Calculated properties

With r²SCAN+rVV10, we obtain for Tl3Co(OH)12 (R-3) a ρ_calc of 5.86 g/cm³, a signed distance to the hull of all other phases (positive above) of 15 meV/atom and a cohesion energy of 3.68 eV atom⁻¹.
Calculations on As2CoFe (#11) with r²SCAN yield a spin-spiral energy gain over the lowest collinear state of 0.0 meV per magnetic atom, a spin rotation per unit length along the spiral propagation direction of 0 ° per nm and a deviation from collinearity of the nearest mutually rotated spins in the spin spiral of 0.00 degrees.
With r²SCAN, we obtain for O2ScY (#166) a K_0 of 125 GPa.
With r²SCAN+rVV10, we obtain for P2PdRe (#14) a volume of 14.6 A^3/atom.